monoclinic Ca3Ni2Zn4 (space group C2/m, no. 12); r2SCAN meta-GGA; elastic constant C11: 65.6 GPa; elastic constant C12: 50.2 GPa; elastic constant C13: 28.6 GPa; elastic constant C22: 94.9 GPa; elastic constant C23: 40.4 GPa; elastic constant C33: 87.8 GPa
orthorhombic MgIrGa (space group I212121, no. 24); r2SCAN meta-GGA; elastic constant C44: 85.1 GPa; elastic constant C55: 79.2 GPa; elastic constant C66: 39.3 GPa
orthorhombic Y2RhPtSi4 (space group Amm2, no. 38); r2SCAN meta-GGA; elastic constant C44: 63.2 GPa; elastic constant C55: 59.0 GPa; elastic constant C66: 46.7 GPa
CuAg4Zn5 (space group P4/mmm); r2SCAN meta-GGA; elastic constant C11: 139 GPa; elastic constant C12: 91.7 GPa; elastic constant C13: 109 GPa; elastic constant C33: 112 GPa; elastic constant C44: 67.4 GPa; elastic constant C66: 53.5 GPa